Simulation summary

B2 cesium auride, with r2SCAN cell and atomic positions; G₀W₀@r²SCAN, plus r²SCAN's shift by spin-orbit coupling; calculated least direct gap: 2.69 eV
H3PO4 (phosphoric acid) (P21/c, No. 14); vdW-DF3-opt2; calculated least direct gap: 5.82 eV
BaSnS2 (P21/c); r²SCAN0; calculated least direct gap: 3.26 eV [expt.: band gap 2.4 eV (monoclinic)]
Ga2GeS6Sn (Fdd2, No. 43), after r2SCAN+rVV10 structural relaxation; DD-RSH-CAM with spin-orbit coupling; calculated least direct gap: 2.63 eV